Simulation summary

We ran B3LYP on monoclinic SnHf2SiO8 (C2/m) and found that its calculated E_gap is 3.90 eV.